DFT results

Rh4Ta3Hf (space group Cm), -0.8% biaxial strain in the (001) plane
functional: GGA-PBEsol
distance from Rh to its farthest first-shell neighbor: 3.247 angstrom
strain component in the direction normal to (001): 0.665 %

PbSnRh10 (space group C2/m), -1% uniaxial strain along [100]
functional: r²SCAN
distance from Rh to its farthest first-shell neighbor: 2.845 angstrom
mean ε_trans: 0.369 %

NiCo3Rh2 (space group C2/m), +1% uniaxial strain along [001]
functional: r²SCAN
distance from Rh to its farthest first-shell neighbor: 2.685 angstrom
mean ε_trans: -0.336 %

RhNiMg4 (space group Cmmm), -1% biaxial strain in the (010) plane
functional: r²SCAN
distance from Rh to its farthest first-shell neighbor: 2.646 angstrom
strain component in the direction normal to (010): 0.653 %

Zn3Rh6NbHf2 (space group Immm), -0.75% uniaxial strain along [010]
functional: r²SCAN
distance from Rh to its farthest first-shell neighbor: 3.161 angstrom
mean ε_trans: 0.320 %

Mg2Rh3In (space group Cmmm), -1.5% uniaxial strain along [100]
functional: r²SCAN
distance from Rh to its farthest first-shell neighbor: 2.736 angstrom
mean ε_trans: 0.438 %